Calculated properties

Calculations on Al8Au3Ni (Pm-3m, #221) with MS-B86bl (remark: doubtful) yield a density of electronic states g(E) within roughly 0.4 eV on either side of the Fermi level of 0.302 states/eV per atom.